First-principles data

Pca2_1 Hf₀.₅Zr₀.₅O₂ (101) slab in vacuum (8 cation layers), polar c axis, alternating Hf/Zr planes, 1 × (O → NH) per 37 Å² surface cell on each side by r2SCAN on r2SCAN+rVV10 geometries (remark: not checked against measurements; sensitive to the arrangement of H) -> vacuum level at the polarization's positive face minus that at its negative face -1.61 eV
a free-standing (001) film of 6 cation layers cut from polar orthorhombic (Pca21) HfO2, polar axis c, with 1 HF taken up on each face per 26 Å² cell, faces named by its polarization as cut by r2SCAN+rVV10 (remark: not checked against measurements; the film left that phase as it relaxed, and what it became depends on the search; sensitive to the arrangement of H) -> vacuum level at the polarization's positive face minus that at its negative face 1.09 eV
Pca2_1 ZrO₂ (001) slab in vacuum (2 cation layers), polar along c, each face carrying 2 H₂O per 27 Å² cell, with 1 H⁺ fewer on the positive face and 1 more on the negative face by r2SCAN+rVV10 (remark: not checked against measurements; sensitive to the arrangement of H) -> vacuum level at the polarization's positive face minus that at its negative face 0.35 eV